Computed values

According to r2SCAN, tetragonal Y₂HfN₃ (I4/mmm, No. 139) has a DOS near E_F (about ±0.2 eV) of 0.177 states/eV per atom, an orientationally averaged unscreened plasma frequency of 5.392 eV, a basal-plane Drude plasma energy ħω_p of 5.488 eV, a Drude plasma energy ħω_p along the c axis of 5.196 eV, a direction-averaged ρλ of 15.65 10⁻¹⁶ Ω m² and an in-plane ρ_0 × λ (⊥ c) of 15.15 10⁻¹⁶ Ω m².